Formula  Symmetry  Method  Result
Ta3Mn2Fe  P4/mmm  r2SCAN  volume per atom 14.2 A^3/atom
Cs3GeF7  P4/mbm  r2SCAN  shear elastic modulus 11.1 GPa; E-modulus 29.1 GPa; ν 0.32; crystallographic density Dx 4.60 g cm⁻³; bulk modulus B 26.0 GPa; A^U 1.8
Ca7Bi3N2  I4/mmm  r2SCAN+rVV10  volume per atom 25.2 A^3/atom
TiVMoAl  F-43m  r2SCAN  free-carrier plasma frequency 2.53 eV; vF,rms 3.15 ×10⁵ m/s; electrical resistivity times electron MFP 25.8 ×10⁻¹⁶ Ω m²; transport spin polarization Pt 3 %